Simulation summary

At the r2SCAN on HSE06 geometries level, Zn on Sn's site in rutile SnO2 (P42/mnm) (charge -1, spin 1/2, about Cs symmetry, nucleus: Sn with 6 O at 2.02 to 2.09 Å, 4.82 Å from the atom with the most spin, mean of 2 alike) shows a net spin on the atom (in its Voronoi cell) of 0.000 electrons.
At the optB88-vdW//rev-vdW-DF2 level, (CH3)2NNH2(ads) → N(CH3)2(ads) + NH2(ads) on Cp-precovered Ir(111) (1.9 (Cp) per nm²) (cell cross-section 1.61 nm^2) (remark: the same calculation in rev-vdW-DF2 missed its lab check on clean surfaces' barriers; the layer has a lower arrangement that the search missed; any barrier to entering the layer is left out) shows an energy of the transition state relative to the gas-phase reactant of -1.15 eV.
At the HISS level, interstitial H near the interface of orthorhombic HfO2(100) on amorphous SiO2 (4.0 Å into the orthorhombic HfO2 from interface 2, bonded to 1 O at charge +1, bonded to 3 Hf at charge -2) (remark: one site in one model; the H stays a proton, with its electrons on the stack's own atoms; the same calculation in HSE06 missed its lab check) shows an effective correlation energy U (charge 0) of -3.03 eV.
According to HSE06, the aluminum–aluminum complex (Al_Y–Al_Y) in C-type Y2O3 (net charge -1, electron spin 1/2, host Y sites with 6 bonds to O averaging 2.28 Å and 6 averaging 2.28 Å, symmetry close to C1) has a net spin on all the Al atoms of 0.01 electrons, a net spin on all the O atoms of 0.37 electrons and a net spin on all the Y atoms of 0.62 electrons.
According to a mean-field microkinetic model on optB88-vdW//rev-vdW-DF2 (worse than guessing on published processes), thermal ALD of Rh on Rh(100) from Rh(cod)Cp, then O3, then H2 (doses: 10 Pa for 2 s then 100 Pa for 10 s then 100 Pa for 10 s, with 5 s purges, cod: 1,5-cyclooctadiene) (remark: this model missed its lab check; the model has no sink for the precursor's carbon, so any that stays limits growth; saturation is unsure, as dense layers rebuild the surface; self-limited growth) has a net Rh growth per cycle (200 °C) of 1.7 atoms/nm², a net Rh growth per cycle (300 °C) of 1.7 atoms/nm² and a net Rh growth per cycle (400 °C) of 1.4 atoms/nm².
According to r2SCAN+rVV10, a single Mg adatom on bare TiC(100) (remark: this method missed its lab check on metal adatoms) has an adsorption energy from the free atom (negative if bound) of -1.178 eV.
At the PBEsol on HSE06 geometries level, the vacancy–phosphorus complex (V_Si–P_Si) in 3C-SiC (F-43m, no. 216) (3C polytype, charge -1, spin 1, about Cs symmetry, nucleus: C with 3 Si at 1.82 to 1.83 Å, with the most spin, mean of 2 alike) shows an isotropic ¹³C hyperfine coupling a of 52.9 MHz, an axial ¹³C hyperfine coupling b (A∥ = a + 2b) of 21.0 MHz and a net spin on the atom (in its Voronoi cell) of 0.492 electrons.
According to r2SCAN+rVV10, the reaction N2H4 → NHNH2* + H* (dissociative adsorption) on bare (001) surface of monoclinic WO3 (periodic surface cell, 1.08 nm²) (remark: this method missed its lab check on barriers; charge probably enters the slab's conduction band, so it's sensitive to the k-mesh and method) has an activation barrier (from the adsorbed state) of 1.09 eV, a transition-state energy (relative to the separated reactants) of -0.61 eV, a reverse barrier of 0.06 eV and an overall barrier (largest rise from any state to a later one) of 1.09 eV.